We ran r²SCAN (VASP) on thallium replacing germanium at the intrinsic stacking fault on the (111) plane in cubic germanium in Fd-3m (q = -1, with respect to the same defect in the bulk) (remark: not checked against measurements) and found that its site energy (0.4 Å from the fault's middle, in hexagonal stacking) is -0.036 eV, its site energy (2.9 Å from the fault's middle, in hexagonal stacking) is -0.032 eV, its site energy (3.7 Å from the fault's middle, in cubic stacking) is 0.007 eV and its site energy (10.3 Å from the fault's middle, in cubic stacking) is -0.001 eV.
We ran HSE06 on r²SCAN geometries (VASP) on Pd interstitial at the (111) intrinsic stacking fault in cubic elemental silicon in Fd-3m (charge state 0, relative to its most stable bulk site) (remark: not checked against measurements) and found that its site energy (0.1 Å from the fault's middle, beside 6 Si) is -0.101 eV.